Calculations on the NaPbIrH6 (110) surface (F-43m) (slab thickness = 5.2 Å) with GGA-PBEsol yield an IP of 4.73 eV. With PBEsol+D3, we obtain for a two-dimensional crystal of CdAt2 (R-3m) (3 layers thick) an electron effective mass m* of 0.14 m0. With HSE06 hybrid DFT, we obtain for Mg(Li) in lithium triniobate (Cm) (1/4 substitution) (remark: doubtful) a net magnetic moment of the simulation cell (spin only) of 1 Bohr magnetons. With GGA-PBEsol, we obtain for Tl2MnBrCl5 (I4mm) a V/N of 25.0 A^3/atom. With r2SCAN meta-GGA, we obtain for Cu(Zn) in Zn2SiO5 (Cm) (1/8 substitution) a net magnetic moment of the simulation cell (spin only) of 1 Bohr magnetons and a largest atomic spin magnetic moment of 0.646 Bohr magnetons. Calculations on Pt substituting for Ni (next to 6 Cu and 6 Ni) in NiCu3Al2 (P3m1) (25% Pt) with GGA-PBEsol yield a density of states N(E) averaged over approximately EF ± 0.4 eV of 0.462 states/eV per atom, a spin polarisation in the vicinity of the Fermi level of -5.30 % and a net magnetic moment of the simulation cell (spin only) of 0.276 Bohr magnetons. Calculations on the molybdenum diarsenide (010) surface (Cmc21) (slab thickness = 11.7 Å) with HSE06 hybrid DFT yield a density of states N(E) averaged over approximately EF ± 0.2 eV of 0.163 states/eV per atom. With r²SCAN+D4, we obtain for a sheet of GaCl (C2/m) (1 layer) a cleavage energy Ecl of 0.17 J m-2. With r²SCAN+SOC, we obtain for Ge(Si) in pentaniobium trisilicide (P63/mcm) (1/12 substitution) (remark: doubtful: the cells may differ in a second way, such as a distortion that only some of them made, so their differences needn't come from the stated change) a density of states N(E) averaged over approximately EF ± 0.4 eV of 0.578 states/eV per atom. With GGA-PBEsol, we obtain for YMn2PN (Cmcm) (remark: doubtful: it relaxed to a cell whose proportions differ from the given one's by over 8%) a compression modulus of 211 GPa. Calculations on VCo2Ga3 (P4/mmm) with r2SCAN meta-GGA yield an a of 2.787 Å and a c-axis length of 9.487 Å. With DFT-LDA, we obtain for the Zr4Al (110) surface (I4/m) (slab thickness = 5.0 Å) (remark: doubtful: it includes the strain energy of another functional's geometry) a surface formation energy of 2.19 J m-2.